[r2SCAN+rVV10] hydroxylated β-Ga2O3(010), with 5.8 terminal OH and 5.8 bridging OH per nm², reaction O-H* + ZnEt2 → O-ZnEt* + C2H6 (first ligand exchange), 1.37 nm² cell: slab HOMO energy vs. vacuum before reaction = -6.92 eV, vacuum-referenced LUMO level of the slab prior to the reaction = -3.52 eV, change in outward dipole moment per cell from the initial surface to the transition state = -0.12 e Å
[r2SCAN+rVV10] H-terminated Si(100)-(2×1) (one H per dimer atom), etch step (*Si)2(*SiH)Si• + SF4(g) → (*Si)2(*SiH)SiF + SF3(g) (the dangling bond taking F from SF4), 1.18 nm² cell (remark: a structure isn't fully relaxed; its k-points omit Γ, so the gap may be too wide): slab HOMO energy vs. vacuum after reaction, with any gas-phase product removed = -5.44 eV, position of the slab's lowest empty electronic level after the step and loss of any gaseous product (vacuum level set to zero) = -3.78 eV
[r2SCAN+rVV10] bare Si0.5Ge0.5(100) with buckled dimers (p(2×2)), etch step ClF3(g) → ClF (near the surface, with no covalent bond to it) + F (on 1 Ge) + F (on 1 Si) (ClF3 breaking its Cl-F bond), 1.22 nm² cell (remark: its k-points omit Γ, so the gap may be too wide; one random arrangement of the alloy): slab HOMO energy vs. vacuum before the reaction step = -5.29 eV, E_LUMO − E_vac of the slab before reaction = -4.72 eV
[r2SCAN+rVV10] α-cristobalite SiO2(101) with a single-silanol surface concentration of 4.9 × 10¹⁴ cm⁻², reaction Mg-O-H* + ZnEt2 → Mg-O-ZnEt* + C2H6 (next cycle's ligand exchange; following O-H* + MgCp2 → O-Mg(C5H5)* + CpH and then O-Mg(C5H5)* + H2O → O-Mg(OH)* + CpH; the grafted Mg is bonded to two O and one OH of the surface), 1.63 nm² cell (remark: the starting surface has a lower form): slab HOMO energy vs. vacuum before reaction = -7.20 eV, vacuum-referenced LUMO level of the slab prior to the reaction = -1.58 eV
[r2SCAN+rVV10] β-Si3N4(0001) with surface Si-H and NH densities of 6.0 and 6.0 nm⁻², etch step (*N)2(*NH)SiH + HF(g) + NH3(g) → (*N)2SiHF···*NH2 + NH3(g) (HF adding across the Si-N back bond (to *NH), with NH3 as the proton's relay), 1.50 nm² cell: slab HOMO energy vs. vacuum before the reaction step = -5.15 eV, E_LUMO − E_vac of the slab before reaction = -0.63 eV, change in outward dipole moment per cell from the initial surface to the transition state = 0.00 e Å
[r2SCAN+rVV10] hydroxylated α-Al2O3(0001), with 15.3 bridging OH per nm², reaction O-H* + O-Mg(OH)* → (O)2Mg* + H2O (condensation; following O-H* + MgCp2 → O-Mg(C5H5)* + CpH and then O-Mg(C5H5)* + H2O → O-Mg(OH)* + CpH; the grafted Mg is bonded to one O and two OH of the surface), 1.37 nm² cell: slab HOMO energy vs. vacuum before reaction = -5.52 eV, vacuum-referenced LUMO level of the slab prior to the reaction = -0.88 eV, change in outward dipole moment per cell from the initial surface to the transition state = 0.35 e Å
[r2SCAN+rVV10] bare anatase TiO2(101), reaction MeOH → OMe* + H* (dissociative adsorption), 1.16 nm² cell: slab HOMO energy vs. vacuum before reaction = -7.86 eV, vacuum-referenced LUMO level of the slab prior to the reaction = -4.97 eV, change in outward dipole moment per cell from the initial surface to the transition state = 0.26 e Å
[r2SCAN+rVV10] clean (110)-oriented AlAs surface, reaction P2(g) → P2* (adsorption of a growth species), 1.36 nm² cell (remark: its k-points omit Γ, so the gap may be too wide): highest occupied level of the slab before adsorption, relative to vacuum = -5.81 eV, LUMO of the slab before adsorption vs. vacuum = -3.96 eV, highest occupied level of the slab with the molecule adsorbed, relative to vacuum = -5.69 eV, slab LUMO energy with the molecule adsorbed, vacuum-referenced = -4.10 eV